Computed values

We ran DFT-PBEsol on substitutional Nb on the Ta site at the 1/2⟨111⟩ screw dislocation in tantalum metal [Im-3m, cubic] (Burgers vector 1/2⟨111⟩, line along ⟨111⟩, one defect per 8.5 Å of line) (remark: the same calculation in r2SCAN missed its lab check; only the best place tried, as it's hardly bound or is repelled) and found that its defect–dislocation binding energy, positive for attraction is 0.02 eV. When an interstitial As atom (As_{i}) in MgZn3Se4 [P-43m, cubic] (an ordered alloy, with the pure elements as reservoirs) is calculated with DFT-HSE06 (remark: a lower state may be missing; not checked against measurements), the E_form (E_F at midgap) is 3.00 eV, the ground-state defect charge for E_F − E_V = E_g/2 is 1 e, the formation energy (charge +1, Fermi level at VBM) is 1.68 eV and the formation energy (charge -1, Fermi level at VBM) is 5.20 eV. When the etch step (*O)2SiF(OH) + HF(g) + H2O(g) → (*O)SiF2(OH) + *OH + H2O(g) (HF breaking the Si-O back bond, with H2O as the proton's relay) on a-SiO2 with 4.1 OH/nm² (at a site where one Si atom starts bonded to F at 1.59, O at 1.59, O at 1.61, O at 1.63 Å, 1.45 nm² cell) is calculated with ωB97M-V//r2SCAN+rVV10 (remark: r2SCAN+rVV10 missed its lab check on barriers; one patch of a glass that a learned potential made; one site of one small amorphous model; the reference surface relaxed to a lower form; the surface is metastable, as it has a lower form), the intrinsic barrier from the adsorbed state is 0.39 eV. When the reaction N2H4* → 2 NH2* on Ru(10-15) precovered with 2.4 Me-amd per nm² (1.69 nm² cell, Me-amd: N,N'-dimethylacetamidinate) is calculated with harmonic transition-state theory on RPBE//rev-vdW-DF2 (remark: any barrier to entering the layer is left out), the log10 γ (reaction probability per gas-phase collision with the surface, no blocking by the layer, 300 °C) is -5.2. We ran ωB97X-D3(BJ) on the gas-phase protolysis SiH(N(CH3)2)3 + HI → SiHI(N(CH3)2)2 + HN(CH3)2 and found that its length of the newly formed Si–I bond in the first product is 2.46 angstrom, its MBO of the newly formed Si–I bond in product 1 is 1.06, its partial atomic charge (Hirshfeld) on Si in product 1 is 0.37 e, its distance between the newly bonded H and N atoms in the second product is 1.01 angstrom and its Mayer bond order (MBO) of the newly formed H–N bond in the second product is 0.98. We ran HSE06 (relaxed in HSE06) on H at an interstitial site in amorphous In-Sn-Zn oxide (In:Sn:Zn = 1:1:1 at. ratio) (mean over sites) (remark: a learned potential made the glass; not checked against measurements; leaves out levels buried in the valence band, so may be too shallow; some of its traps are shallow in r2SCAN, and may ionise in a larger cell) and found that its occupied Kohn–Sham defect level relative to the CBM, q = -1, hydroxyl beside two trapped electrons is -0.83 eV. We ran ωB97M-V/SMD//B3LYP-D4 on oxidation in aqueous solution of the Si-Si bond in SiH(OH)-Si on an edge of a ten-silicon-atom cage capped with H, mimicking a (100) face, by H2O2 together with HF (3 further explicit waters, etchant at 1 mol/L, its parts already together, multistep oxidation) (remark: this method missed its lab check) and found that its ΔG‡(25 °C, largest rise from reactants or any earlier minimum) is 73.8 kJ/mol and its per-bond log10 TST rate (rate in s⁻¹) for 1 M preassociated etchant at T = 25 °C is -0.1. When a Cl atom (in a molecule with no bond to the surface; bonded to Cl) of intact adsorbed Cl2 on β-Si3N4(0001) surface with 6.0 NH2 and 6.0 NH groups per nm² (coverage 0.67 per nm²) is calculated with HSE06 ΔSCF on r2SCAN+rVV10 geometries (remark: its lab check passed, but had no case like this; less sure, as electrons probably drifted into a level that the hole pulls down; a charge-transfer final state, so the main line may lie higher), the Cl 2p3/2 BE (vs. E_vac of the adsorbate-free surface, one-point calibration to experiment) is 202.40 eV. We ran r2SCAN+rVV10 on rev-vdW-DF2 geometries on an ordered monolayer of the amine C18H39N (R-NH2 → RNH2*, R = octadecyl) on bare Au(111) (5.49 molecules per nm², 2 per cell) (remark: not checked against measurements; without the herringbone reconstruction) and found that its substrate workfunction (WF) before SAM deposition is 5.28 eV. We ran DD-PBE0 on HSE06 geometries on a Cl dopant on an O site complexed with an O vacancy (ClO–VO) in monoclinic zirconium dioxide [P2_1/c, monoclinic] (charge 0, spin 1/2, on the O site with 3 Zr at a mean 2.09 Å and the O site with 3 Zr at a mean 2.09 Å, about C1 symmetry, nucleus: Zr with 6 O at 2.03 to 2.32 Å, 4.01 Å from the atom with the most spin) and found that its ∫(ρ↑ − ρ↓) dV over the atom's Voronoi cell is -0.045 electrons. When the etch reaction Fe(s) + 2 HCl(g) + N2H4(g) → FeCl2(N2H4)(g) + H2(g) of bulk Fe crystal [Im-3m] is calculated with r2SCAN+rVV10, the total reaction energy per atom removed is -0.78 eV. When interstitial Cr in gamma-InSe [R3m] is calculated with DFT-HSE06 (remark: a lower state may be missing; less sure for a partly filled d or f shell; this method missed its lab check), the (2+/1+) thermodynamic transition level above the valence band edge is 0.33 eV and the (2+/1+) thermodynamic transition level below the conduction band edge is 0.82 eV. We ran r2SCAN+rVV10//rev-vdW-DF2 on cyclo[C(CHCH3)CHCHCHCH] adsorbate on Ni/Si-terminated NiSi(010), Miller indices for b < a < c (remark: the same calculation in rev-vdW-DF2 missed its lab check on binding energies) and found that its harmonic ΔG_ads at 200 °C, 10 Pa is -2.14 eV, its harmonic ΔG_ads at 300 °C, 10 Pa is -1.82 eV and its harmonic ΔG_ads at 400 °C, 10 Pa is -1.50 eV. When an O atom (bonded to H and C; donating an H bond to O) of intact adsorbed hexafluoroacetylacetone (enol) on bare Ge(100) p(2×2) surface with tilted dimers (coverage 0.78 per nm²) is calculated with HSE06 ΔSCF on r2SCAN+rVV10 geometries (remark: its lab check passed, but had no case like this), the O 1s BE (vs. E_vac of the adsorbate-free surface, one-point calibration to experiment) is 537.24 eV. We ran harmonic transition-state theory on RPBE//rev-vdW-DF2 on the reaction CH2CH(O)CCH* + O* → CHCCH(CH)O* + OH* on the Rh(100) surface and found that its log10 of the forward reaction rate per site in s⁻¹ at unit coverages and 200 °C is 2.1, its log10 of the forward reaction rate per site in s⁻¹ at unit coverages and 300 °C is 4.0, its log10 of the forward reaction rate per site in s⁻¹ at unit coverages and 400 °C is 5.2 and its log₁₀(k_−1/s⁻¹), reverse step, per site with θ = 1 for each reacting adsorbate, T = 300 °C is 3.4. We ran r2SCAN on HSE06 geometries on Li on Ga's site next to Ti on Ga's site in β-Ga2O3 [C2/m] (charge +2, spin 3/2, on the Ga site with 4 O at a mean 1.84 Å and the Ga site with 6 O at a mean 2.00 Å, about Cs symmetry, nucleus: Ti with 6 O at 1.88 to 2.13 Å, part of the defect, 3.65 Å from the atom with the most spin) (remark: transition-metal guests' couplings missed their lab check; the ground state is unsure; in a test radical the isotropic part was over 25% off the all-electron value) and found that its isotropic HFCC of titanium-47 is 0.07 MHz and its axial component of the ⁴⁷Ti hyperfine tensor, (A∥ − a_iso)/2 is -0.04 MHz. We ran PBEsol on HSE06 geometries on a Ga dopant on a Hf site complexed with a Ta dopant on a Hf site (GaHf–TaHf) in HZO [Pc, monoclinic] (polar orthorhombic phase, Hf and Zr in alternate (001) planes, charge +1, spin 1/2, about C1 symmetry, nucleus: O with 1 Ga at 2.02 Å, 1 Zr at 2.35 Å and 1 Hf at 2.37 Å, with the most spin) (remark: a lower, rearranged state exists) and found that its ¹⁷O isotropic hyperfine coupling constant is -24.8 MHz, its axial component of the ¹⁷O hyperfine tensor, (A∥ − A_iso)/2 is -85.7 MHz, its C_Q(¹⁷O) is -7.96 MHz and its ∫(ρ↑ − ρ↓) dV over the atom's Voronoi cell is 0.576 electrons. When gaseous GeH3(SMe) (name: (methanethiolato)germane) is calculated with binary-encounter-Bethe (BEB) theory on G0W0 levels//ωB97X-D3(BJ) (remark: not checked against measurements), the k_ion (Maxwellian electrons, k_BT = 2 eV) is 4.3e-16 m³/s, the k_ion (Maxwellian electrons, k_BT = 3 eV) is 3.2e-15 m³/s, the k_ion (Maxwellian electrons, k_BT = 5 eV) is 2e-14 m³/s and the k_ion (Maxwellian electrons, k_BT = 10 eV) is 9.5e-14 m³/s. When interstitial Si near the interface of Si4O5N2 on Si(001) (1.6 Å into the Si from interface 1, bonded to 5 Si at charge +2, bonded to 4 Si at charge -1) is calculated with DFT-HSE06 (remark: one site in one model; the defect moves or rebonds away from this site; its depth differs with its charge; this method missed its lab check; includes rebonding), the ε_vert(+2→+1) − E_V(Si) is 0.48 eV, the energy gained by relaxing the defect in charge state +1 from the geometry of charge state +2 is 0.43 eV and the mass-weighted displacement ΔQ between charge states +2 and +1 is 4.7 amu^½ Å. When a Bi dopant on a S site (BiS) in wurtzite cadmium sulphide [P6_3mc, hexagonal] (in the growth that favours it most, with chemical potentials relative to the elements of 0 eV for Bi and -1.57 eV for S) is calculated with r2SCAN+rVV10 with HSE06 band edges (remark: an unsure finite-size correction; not checked against measurements), the formation energy (charge +3, Fermi level at VBM) is -0.19 eV. We ran r2SCAN ΔSCF on HSE06 geometries on a Si atom (bonded to 4 O at 1.57 to 1.77 Å; 2.7 Å from the defect's centre; 5.1 Å into the amorphous SiO2 from the interface) at an O vacancy with added H (charge +3; 4.6 Å into the amorphous SiO2 from the interface) in a stack of SiO2 on InGaZnO4 (both amorphous, model 2) (remark: atoms' shifts narrowly missed their lab check; one small model of the interface; includes a wider rearrangement of the stack; atoms move off their sites; the passivant doesn't stay bonded at the defect; the frozen core made Si's shifts 12% too large in test molecules) and found that its core-level shift (CLS) of Si 2p from its mean binding energy inside the pristine (defect-free) amorphous SiO2 is 2.22 eV. We ran PBEsol on HSE06 geometries on an Y dopant on an Al site complexed with a N vacancy (YAl–VN) in wurtzite aluminum nitride [P6_3mc, hexagonal] (charge -1, spin 1, about Cs symmetry, nucleus: Al with 4 N at 1.86 to 1.90 Å, 5.32 Å from the atom with the most spin, mean of 2 alike) (remark: the ground state is unsure) and found that its ²⁷Al C_Q is 2.20 MHz and its ∫(ρ↑ − ρ↓) dV over the atom's Voronoi cell is 0.012 electrons. When the reaction Si-O + HBr → Si-Br + H-O of one molecule with one Si-O bond in La2Si2O7 in the amorphous state (at one 1.66 Å bond picked as typical, with the attacked Si bonded to 4 O, and the leaving O to 2 Si at an angle of 118° to the bond, at the transition state) is calculated with r2SCAN+rVV10 (remark: a learned potential made the glass; other bonds change too; the highest of 3 saddles; a higher saddle may lie on the way), the net charge on the attacked Si by Bader partitioning is 3.22 e, the Bader effective charge of the departing O atom is -1.61 e, the Bader effective charge of the Br atom originating from the molecule is -0.27 e and the atoms-in-molecules (AIM) net charge of the transferred hydrogen is 0.28 e. We ran LAK on r2SCAN+rVV10 geometries on 2H-MoSe2 (space group P63/mmc) with Mn replacing 4.17% of the Mo atoms (6.7×10²⁰ cm⁻³) (bulk layered crystal, periodic array of neutral dopants, at the undoped r2SCAN+rVV10 lattice, site symmetry mm2, no spin-orbit coupling) (remark: not checked against measurements; another form is close in energy, and other methods may prefer it) and found that its conduction electron group velocity as a fraction of the undoped band's at the filling level for one electron per dopant atom, corrected for folding by the dopant superlattice is 0.98, its fraction of spectral weight remaining in the unfolded conduction band at the one-electron-per-dopant filling level is 81 %, its relative Mn weight in conduction-band states at the one-electron-per-dopant filling level is 0.8 % and its host CB weight on the substitution site before doping (at E_F for one electron per dopant) is 3.1 %.